DFT results

When the reaction O-Hf(NMe2)3* → O-Hf(NMe2)(NMeCH2)* + HNMe2 (hydrogen transfer between ligands; following O-H* + Hf(NMe2)4 → O-Hf(NMe2)3* + HNMe2; the grafted Hf is bonded to two O of the surface) on monoclinic HfO2(-111) ALD starting surface with 2.3 terminal hydroxyls and 2.3 bridging hydroxyls (OH) per nm² (surface cell area 1.31 nm²) is calculated with r2SCAN+rVV10, the zero-point correction to the activation barrier is -0.13 eV and the ΔZPE of reaction (to separated products) is 0.00 eV. We ran r2SCAN+rVV10 on the etch step *WCl4 + *Cl → WCl5(g) (the W is an adatom, and takes Cl from the terrace) on W(110) with 5.3 Cl per nm² on its terrace (1.13 nm² cell) and found that its zero-point correction to the activation barrier is -0.01 eV. When the reaction AlCl3 → AlCl2* + Cl* (dissociative adsorption) on Ir(111) surface, no adsorbates or surface termination groups (surface cell area 1.02 nm²) is calculated with r2SCAN+rVV10, the zero-point vibrational energy (ZPVE) correction to the barrier height, measured from the adsorbed state is -0.02 eV, the zero-point energy correction to the transition-state energy relative to the separated reactants is 0.00 eV, the zero-point correction to E_ads before reaction is 0.02 eV and the zero-point energy correction to the reaction energy from the separated reactants to the product is 0.01 eV. When the etch step (*O)2(*SiH)SiF + HF(g) → (*O)(*SiH)SiF2 + *OH (HF breaking the Si-O back bond; O inserted in two of its back bonds) on (2×1) Si(100) with one hydrogen atom chemisorbed on each atom of the surface dimers (1.18 nm² supercell) is calculated with r2SCAN+rVV10, the ZPE correction to Ea (adsorbed state → TS) is -0.07 eV, the ZPE correction to the transition-state energy relative to the separated reactants is 0.00 eV, the ΔZPE for reactant adsorption is 0.07 eV and the ZPE correction to the reaction energy (separated reactants → product) is 0.10 eV. When the etch step *Ga + *OH + HF(g) → *Ga-F + H2O(g) (HF turning OH into H2O) on (0001) surface of GaN with three quarters of the topmost gallium atoms capped by OH and the remainder by H2O (surface unit cell of 1.05 nm²) is calculated with r2SCAN+rVV10 (remark: the polar slab has an unscreened field; the saddle covers only a later part of the step; the surface is metastable, as it has a lower form), the ZPE correction to Ea, referenced to the start of the path is 0.01 eV and the zero-point energy correction to the transition-state energy, relative to the separated reactants is 0.13 eV. We ran r2SCAN+rVV10 on the etch step (*Si)GeCl3 → *SiCl + GeCl2(g) (GeCl2 leaving; once the site has reacted with 2 HCl) on Cl-terminated Si0.5Ge0.5(100)-(2×1) with one Cl per dimer atom (Ge center with initial d(Ge–Cl) = 2.15, 2.16, 2.16 Å and d(Ge–Si) = 2.45 Å, breaking both the 2.16 and 2.45 Å bonds, cell area 1.22 nm²) (remark: includes the strain of a crowded layer; one random arrangement of the alloy) and found that its zero-point correction to the activation barrier is -0.03 eV. When the etch step *OH + *OH → *O + H2O(g) (H2O forming from OH and a neighbouring OH; once the site has reacted with 2 HF) on bare (100)-oriented MgO substrate (1.41 nm² supercell) is calculated with r2SCAN+rVV10 (remark: the initial surface may have a lower form; the saddle covers only a later part of the step), the zero-point correction to the activation barrier is -0.03 eV. We ran r2SCAN+rVV10 on the reaction Me* + H* → CH4 (ligand's removal by adsorbed hydrogen; following CH4 → Me* + H*) on Rh(111) surface, no adsorbates or surface termination groups (surface cell area 0.99 nm²) (remark: r2SCAN+rVV10's magnetism here may be an artefact; the reference surface isn't in its lowest form) and found that its zero-point correction to the activation barrier is 0.00 eV and its ΔZPE of reaction (to separated products) is 0.12 eV. We ran r2SCAN+rVV10 on the reaction O-SiMe2(NMe2)* + H2O2 → O-SiMe2(OOH)* + HNMe2 (co-reactant's ligand exchange; following O-H* + SiMe2(NMe2)2 → O-SiMe2(NMe2)* + HNMe2; the grafted Si is bonded to one O of the surface) on α-cristobalite SiO2(101) with 4.9 single silanols per nm² (1.63 nm² cell) and found that its zero-point vibrational energy (ZPVE) correction to the barrier height, measured from the adsorbed state is -0.05 eV, its zero-point energy correction to the transition-state energy relative to the separated reactants is -0.01 eV, its zero-point correction to E_ads before reaction is 0.03 eV and its ZPE correction to the reaction energy, separated reactants → separated products is 0.07 eV. We ran r2SCAN+rVV10 on the reaction Si2H6(g) → SiH3* + SiH3* (dissociative adsorption) at the two atoms of one dimer (bare Ge and bare Ge) on otherwise H-covered Ge(001)-2×1 (2.56 nm² cell) and found that its zero-point vibrational energy (ZPVE) correction to the barrier height, measured from the adsorbed state is 0.02 eV, its zero-point energy correction to the transition-state energy relative to the separated reactants is 0.03 eV, its zero-point correction to E_ads before reaction is 0.02 eV and its zero-point energy correction to the reaction energy from the separated reactants to the product is 0.03 eV. We ran r2SCAN+rVV10 on the etch step *AlBr2 + *Br → AlBr3(g) (the Al is an adatom, and takes Br from the terrace) on Al(111) at a terrace loading of 0.9 Br/nm² (surface unit cell of 1.10 nm²) and found that its ZPE correction to Ea, referenced to the start of the path is -0.01 eV and its ΔZPE of reaction with the products at infinite separation is 0.01 eV. When the etch step (*C)3SiH + HF(g) + HF(g) → (*C)3SiF + HF(g) + H2(g) (HF replacing H, with a second HF as the proton's relay) on H-terminated 4H-SiC(0001) (one H per surface Si atom) (0.98 nm² supercell) is calculated with r2SCAN+rVV10 (remark: on the hexagonally stacked one of this polytype's two terraces), the ZPE correction to Ea (adsorbed state → TS) is -0.07 eV, the ZPE correction to the transition-state energy relative to the separated reactants is 0.04 eV, the zero-point contribution to the pre-reaction co-adsorption energy of the two molecules is 0.10 eV and the ZPE correction to the reaction energy (separated reactants → separated products) is -0.13 eV. When the reaction HfCl4 → HfCl3* + Cl* (dissociative adsorption) on bare α-Al2O3(0001) (1.37 nm² cell) is calculated with r2SCAN+rVV10, the zero-point vibrational energy (ZPVE) correction to the barrier height, measured from the adsorbed state is -0.02 eV, the zero-point energy correction to the transition-state energy relative to the separated reactants is 0.02 eV, the zero-point correction to E_ads before reaction is 0.04 eV and the zero-point energy correction to the reaction energy from the separated reactants to the product is 0.02 eV. We ran r2SCAN+rVV10 on the etch step (*N)2SiF2 + HF(g) → (*N)SiF3 + *NH (HF breaking the Si-N back bond, with a neighbouring group of the surface as the proton's relay; once the site has reacted with 1 HF; the site also has a dative bond to *NH) on amorphous Si3N4 with 4.3 NH2 and 4.3 NH per nm² (at the Si that starts bonded to F at 1.64, F at 1.68, N at 1.86, N at 1.96 and N at 1.97 Å, whose 1.86 Å bond breaks, 1.16 nm² cell) (remark: one patch of a glass that a learned potential made; one site of one small amorphous model; the surface is metastable, as it has a lower form) and found that its ZPE correction to Ea (adsorbed state → TS) is 0.06 eV, its ZPE correction to the transition-state energy relative to the separated reactants is 0.07 eV and its ΔZPE for reactant adsorption is 0.02 eV. We ran r2SCAN+rVV10 on the reaction InCH3(g) + H* → InH(CH3)* (insertion in a surface bond) at a surface P atom on H-terminated GaP(001)-(2×2) (one H per dimer, 1.18 nm² cell) and found that its zero-point vibrational energy (ZPVE) correction to the barrier height, measured from the adsorbed state is -0.08 eV, its zero-point energy correction to the transition-state energy relative to the separated reactants is -0.05 eV, its zero-point correction to E_ads before reaction is 0.03 eV and its zero-point energy correction to the reaction energy from the separated reactants to the product is 0.01 eV. When the reaction Ge (adatom) + Si (top layer) → Ge (top layer) + Si (adatom) (an adatom's exchange into the top layer) on clean Si0.75Ge0.25(001)-2×1, strained to the lattice of Si (−1.0%) (2.36 nm² cell) is calculated with r2SCAN+rVV10 (remark: one random arrangement of the alloy), the zero-point correction to the activation barrier is -0.02 eV and the ΔE_ZPE of the reaction is 0.00 eV.